DFT results

crystal	symmetry	system	method	remark	defect formation enthalpy ΔHf [eV]
FeZn2Al6	P-62m, No. 189	neutral Zn antisite on the Al site (13-fold site), supercell size: 27 atoms, reference: pure elements	LDA	doubtful: it includes the strain energy of another functional's geometry	0.27
filled skutterudite NdFe4P12	-	neutral C at an interstitial site, supercell size: 34 atoms, reference: pure elements	SevenNet-l3i5 (machine-learned potential)	-	2.85
Ru2Co2PtAl5	P4mm, No. 99	neutral vacancy on the Al sublattice (site 1 of 5), supercell size: 40 atoms, reference: pure elements	r²SCAN	-	2.83
In6N2P3Sb	Pm, No. 6	neutral In antisite on the P site (site 1 of 3), supercell size: 24 atoms, reference: pure elements	MACE-MPA-0 (machine-learned potential)	-	1.82
MgHf2Pd9	P4/mmm, No. 123	neutral vacancy on the Pd sublattice (site 4 of 4), supercell size: 24 atoms, reference: pure elements	HSE	doubtful: it includes the strain energy of another functional's geometry	1.99
TiMo	Pmmn, No. 59	neutral vacancy on the Ti sublattice (next to 8 Mo and 6 Ti), Ti-rich limit, 32-atom supercell	SevenNet-l3i5 (machine-learned potential)	-	2.73
Rh3Zn	P63/mmc	neutral Zn vacancy, 24-atom cell, Rh-rich	r²SCAN	-	2.00
Pt5AlSn	P4/mmm, No. 123	neutral H at an interstitial site, supercell size: 28 atoms, reference: pure elements	HSE	doubtful: it includes the strain energy of another functional's geometry	-0.12
Pt3Cu2Al3	P4mm, No. 99	neutral Al antisite on the Cu site (next to 8 Al and 4 Pt), supercell size: 32 atoms, reference: pure elements	r²SCAN	-	-0.56
BaCaZnSb2	Cmc21, No. 36	neutral vacancy on the Sb sublattice (8-fold site), supercell size: 30 atoms, reference: pure elements	r²SCAN+SOC	doubtful: it includes the strain energy of another functional's geometry	3.24
NaBaGaF6	P312, No. 149	neutral Cu at an interstitial site, supercell size: 27 atoms, reference: pure elements	r²SCAN	-	2.89
Au5Ag	P4/mmm, No. 123	neutral vacancy on the Ag sublattice, Ag-rich limit, 24-atom supercell	r²SCAN	-	0.86
GdFe2	Fd-3m, No. 227	neutral C at an interstitial site, Fe-rich limit, 24-atom supercell	MS-PBEl	doubtful: it includes the strain energy of another functional's geometry	0.26
CaRu2C2	I4/mmm, No. 139	neutral Ca antisite on the Ru site, supercell size: 25 atoms, reference: pure elements	PET-OMAD-S (machine-learned potential)	doubtful	1.53
YPt5As	P4/mmm, No. 123	neutral vacancy on the Pt sublattice (10-fold site), supercell size: 28 atoms, reference: pure elements	SCAN+rVV10	doubtful: it includes the strain energy of another functional's geometry	1.40
Cd3Hg3SeTe5	P3m1, No. 156	neutral Hg interstitial, supercell size: 36 atoms, reference: pure elements	r²SCAN	-	0.89
Hf8C3N3S2	P-3m1	neutral C vacancy (site 2 of 2), 48-atom cell, from the pure elements	r²SCAN	-	2.42
K2Cd2STe2	C2/m	neutral O interstitial, 28-atom cell, from the pure elements	r²SCAN	-	-0.69
Li2WF6	P-31m, No. 162	neutral O at an interstitial site, supercell size: 27 atoms, reference: pure elements	LDA	-	-3.86
MgScPd4Sn2	R-3m	neutral Sn vacancy, 32-atom cell, from the pure elements	r²SCAN+SOC	doubtful: it includes the strain energy of another functional's geometry	2.31
MgGa2HfO6	R3	neutral Cu interstitial, 40-atom cell, from the pure elements	HSE	doubtful: it includes the strain energy of another functional's geometry	5.54
Y2Sc3In3N8	P-4m2	neutral Y-on-In antisite (site 3 of 3), 32-atom cell, from the pure elements	r²SCAN+D3(BJ)-ATM	-	-4.19
Nb8Ir	Fmmm, No. 69	neutral Nb antisite on the Ir site, Nb-rich limit, 36-atom supercell	PET-OMat-S (machine-learned potential)	-	-0.24
Pt9CuSn2	P4/mmm, No. 123	neutral vacancy on the Sn sublattice, supercell size: 24 atoms, reference: pure elements	HSE	doubtful: it includes the strain energy of another functional's geometry	3.28
Hf3ZrSe6Te2	P2/m, No. 10	neutral Se interstitial, supercell size: 24 atoms, reference: pure elements	PET-OMat-S (machine-learned potential)	doubtful: it includes the strain energy of another functional's geometry	1.69
Ba2CuGeSi2	Fmmm, No. 69	neutral Cu antisite on the Si site, supercell size: 24 atoms, reference: pure elements	r²SCAN	-	1.47
Ga5AlN5As	P3m1, No. 156	neutral vacancy on the As sublattice, supercell size: 48 atoms, reference: pure elements	SevenNet-l3i5 (machine-learned potential)	-	0.12
WMoSi4C6	P3m1, No. 156	neutral vacancy on the C sublattice (site 2 of 6), supercell size: 48 atoms, reference: pure elements	GGA-PBEsol	-	1.82
Nb2CN	P-6m2, No. 187	neutral vacancy on the C sublattice (site 2 of 2), supercell size: 48 atoms, reference: pure elements	GGA-PBEsol	-	0.67
Mg5AgZn2	Fmmm, No. 69	neutral O at an interstitial site, supercell size: 32 atoms, reference: pure elements	HSE	doubtful: it includes the strain energy of another functional's geometry	-3.45
SnGeSi6	Amm2, No. 38	neutral vacancy on the Ge sublattice, supercell size: 64 atoms, reference: pure elements	r²SCAN+SOC	doubtful: it includes the strain energy of another functional's geometry	3.55
Sc8C3Se3O	R-3m	neutral O interstitial, 30-atom cell, from the pure elements	SevenNet-l3i5 (machine-learned potential)	-	-5.26